Simulation summary

* an extra O atom in amorphous VN, begun with parallel moments, in one cell, at the most stable site, with nearby atoms V 1.94, V 1.99, V 2.07, V 2.29 Å away, without zero-point energy: RPBE on rescaled PBEsol geometries (remark: not checked against measurements; the magnetic state may change with the impurity at a site; the glass itself settled at a site, which makes this unsure; a most stable site has a host atom moved to another place, and a lower one may have been missed; a learned potential made the glass) solution energy per atom at the most stable site relative to triplet O2 gas -2.95 eV
* one additional Br atom incorporated in an amorphous TaN matrix, in one cell, at the most stable site, with nearby atoms Ta 2.63, Ta 2.70, Ta 2.70, N 2.72, N 2.76, N 2.95, N 2.99, Ta 3.12 Å away, without zero-point energy: DFT-r2SCAN (remark: not checked against measurements; a site's energy may be too low, if the glass itself settled; a most stable site has a host atom moved to another place, and a lower one may have been missed; a learned potential made the glass) E_sol (most stable site, per atom, vs. Br2 gas) -0.48 eV
* an extra N atom in amorphous W36Si14N50, in one cell, at the most stable site, with nearby atoms Si 1.77, W 2.09, W 2.29, W 2.32 Å away, without zero-point energy: PBEsol on rescaled r²SCAN geometries (remark: not checked against measurements; a learned potential made the glass) E_sol (most stable site, per atom, vs. N2 gas) -1.93 eV
* an extra C atom in amorphous MoN, in one cell, at the most stable site, with nearby atoms Mo 2.07, Mo 2.10, Mo 2.13, Mo 2.17, Mo 2.22, Mo 2.29 Å away, without zero-point energy: DFT-r2SCAN (remark: not checked against measurements; a learned potential made the glass) ΔE_sol per atom at the most stable site, referenced to diamond -0.10 eV
* one additional Br atom incorporated in an amorphous WSi2 matrix, averaged over supercells, no ZPE correction: DFT-r2SCAN (remark: not checked against measurements; the glass itself settled at a site, which makes this unsure; a site's energy may be too low, if the glass itself settled; a most stable site has a host atom moved to another place, and a lower one may have been missed; a learned potential made the glass) E_sol (most stable site, per atom, vs. Br2 gas) 1.53 eV
* one additional O atom incorporated in an amorphous Ni60Nb40 matrix, one supercell, lowest-energy site, neighbors Nb 2.14, Nb 2.18, Nb 2.25, Nb 2.26, Nb 2.26, Nb 2.72 Å, no zero-point energy: RPBE on rescaled r²SCAN geometries (remark: not checked against measurements; a most stable site has a host atom moved to another place, and a lower one may have been missed; a learned potential made the glass) solution energy per atom at the most stable site relative to triplet O2 gas -3.03 eV
* an extra F atom in amorphous Ru70Ta30, in one cell, at the most stable site, with nearby atoms Ta 2.16, Ta 2.20, Ta 2.24, Ru 2.29 Å away, without zero-point energy: PBEsol on rescaled r²SCAN geometries (remark: not checked against measurements; the glass itself settled at a site, which makes this unsure; a most stable site has a host atom moved to another place, and a lower one may have been missed; a learned potential made the glass) E_sol (most stable site, per atom, vs. F2 gas) -1.27 eV
* an extra He atom in amorphous TaN, mean over cells, without zero-point energy: RPBE on rescaled r²SCAN geometries (remark: not checked against measurements; a learned potential made the glass) ΔE_sol,min per atom (He gas reference) 0.89 eV
* one additional Br atom incorporated in an amorphous Ti37Al27C36 matrix, in one cell, at the most stable site, with nearby atoms Al 2.54, Ti 2.54, Ti 2.72, Ti 2.75, Al 2.79, Ti 2.93, Ti 3.18 Å away, without zero-point energy: RPBE on rescaled r²SCAN geometries (remark: not checked against measurements; a most stable site has a host atom moved to another place, and a lower one may have been missed; a learned potential made the glass) E_sol (most stable site, per atom, vs. Br2 gas) 0.19 eV
* one additional O atom incorporated in an amorphous Ni55W45 matrix, one cell, lowest-energy site, 5 × W at 2.06, 2.19, 2.21, 2.23, 2.46 Å, zero-point energy not included: PBEsol on rescaled r²SCAN geometries (remark: not checked against measurements; the glass itself settled at a site, which makes this unsure; a cell of the glass isn't fully settled; a most stable site has a host atom moved to another place, and a lower one may have been missed; a learned potential made the glass) solution energy per atom at the most stable site relative to triplet O2 gas -2.71 eV
* one additional B atom incorporated in an amorphous Ta2N matrix, in one cell, at the most stable site, with nearby atoms Ta 2.30, Ta 2.40, Ta 2.43, Ta 2.43, Ta 2.46, Ta 2.47, Ta 2.48, Ta 2.83 Å away, without zero-point energy: RPBE on rescaled r²SCAN geometries (remark: not checked against measurements; a most stable site has a host atom moved to another place, and a lower one may have been missed; a learned potential made the glass) solution energy at the most stable site per atom, relative to α-rhombohedral B -1.11 eV
* one additional B atom incorporated in an amorphous W2N matrix, in one cell, at the most stable site, with nearby atoms W 2.14, W 2.21, W 2.32, W 2.34, W 2.37, W 2.59, W 2.60 Å away, without zero-point energy: PBEsol on rescaled r²SCAN geometries (remark: not checked against measurements; a cell of the glass isn't fully settled; a learned potential made the glass) solution energy at the most stable site per atom, relative to α-rhombohedral B -1.13 eV
* one additional O atom incorporated in an amorphous Ti60Ni40 matrix, one supercell, lowest-energy site, neighbors Ti 1.99, Ti 2.07, Ti 2.07, Ti 2.11, Ti 2.14, Ti 2.19 Å, no zero-point energy: RPBE on rescaled r²SCAN geometries (remark: not checked against measurements; a learned potential made the glass) solution energy per atom at the most stable site relative to triplet O2 gas -5.02 eV
* an extra O atom in amorphous Pd80Si20, in one cell, at the most stable site, with nearby atoms Si 1.66, Pd 2.29, Pd 2.38, Pd 2.39 Å away, without zero-point energy: RPBE on rescaled r²SCAN geometries (remark: not checked against measurements; a learned potential made the glass) solution energy per atom at the most stable site relative to triplet O2 gas -0.28 eV
* an extra H atom in amorphous W36Si14N50, mean over cells, without zero-point energy: PBEsol on rescaled r²SCAN geometries (remark: not checked against measurements; a site's energy may be too low, if the glass itself settled; a learned potential made the glass) E_sol (most stable site, per atom, vs. H2 gas) -0.66 eV
* one additional He atom incorporated in an amorphous Ru50Ta50 matrix, one cell, most stable site, distances to neighboring Ta atoms 1.98, 2.13 and 2.56 Å, without ZPE correction: PBEsol on rescaled r²SCAN geometries (remark: not checked against measurements; a learned potential made the glass) ΔE_sol,min per atom (He gas reference) 2.31 eV
* one additional F atom incorporated in an amorphous Al60Ti40 matrix, single cell, lowest-energy site, Ti neighbors at 2.05, 2.05, 2.08 and 2.12 Å, no ZPE: RPBE on rescaled r²SCAN geometries (remark: not checked against measurements; a learned potential made the glass) E_sol (most stable site, per atom, vs. F2 gas) -3.03 eV
* one additional He atom incorporated in an amorphous WN matrix, in one cell, at the most stable site, with nearby atoms N 2.18, N 2.20, N 2.40, W 2.68, W 2.81, W 2.93, W 3.00, W 3.01, W 3.07, W 3.10, W 3.28, W 3.40 Å away, without zero-point energy: RPBE on rescaled r²SCAN geometries (remark: not checked against measurements; a learned potential made the glass) ΔE_sol,min per atom (He gas reference) 1.02 eV
* one additional Cl atom incorporated in an amorphous W64B20N16 matrix, in one cell, at the most stable site, with nearby atoms W 2.40, W 2.47, W 2.48, N 2.72, W 2.77 Å away, without zero-point energy: PBEsol on rescaled r²SCAN geometries (remark: not checked against measurements; a most stable site has a host atom moved to another place, and a lower one may have been missed; a learned potential made the glass) E_sol (most stable site, per atom, vs. Cl2 gas) 0.40 eV
* an extra He atom in amorphous Ta36Si14N50, in one cell, at the most stable site, with nearby atoms N 2.28, N 2.34, N 2.46, Ta 2.74, Ta 3.01, Ta 3.28, Ta 3.39 Å away, without zero-point energy: PBEsol on rescaled r²SCAN geometries (remark: not checked against measurements; a learned potential made the glass) ΔE_sol,min per atom (He gas reference) 0.62 eV
* one additional O atom incorporated in an amorphous W2C matrix, single cell, lowest-energy site, W neighbors at 2.08, 2.14, 2.14 and 2.15 Å, no ZPE: RPBE on rescaled r²SCAN geometries (remark: not checked against measurements; a learned potential made the glass) solution energy per atom at the most stable site relative to triplet O2 gas -1.89 eV